Calculated properties

## Br-terminated Si(100)-(2×1) (one Br per dimer atom), one impact of a neutral 25 eV Ar atom, incident along the normal, aimed at a point 0.1 Å from the highest Si atom, on a line that passes 0.77 Å from Br 2.1 Å above the top and 0.10 Å from Si at the top, slab at 0 K
RPBE on r2SCAN geometries results
remark: not checked against measurements; one trajectory, not a mean
reaction energy for initial slab + free projectile → relaxed slab + outgoing species at rest: 3.90 eV

## low-density amorphous structure of InGaZnO4 at 5.53 grams per cubic centimetre, Zn atom (bonded to 4 O; 3.43 Å from the defect) at an O vacancy (charge 0; the missing O was bonded to 1 In, 1 Ga and 1 Zn; nearest metals Zn at 1.4 Å, Ga at 1.7 Å, In at 1.9 Å, Zn at 2.8 Å and Zn at 3.4 Å)
r2SCAN results
remark: not checked against measurements; a learned potential made the glass; with the core hole its sign may differ
ΔEB(Zn 1s, initial state) with respect to the pristine-film Zn average: 0.02 eV
Zn 1s binding energy shift in the initial-state approximation, relative to the same atom without the defect: 0.04 eV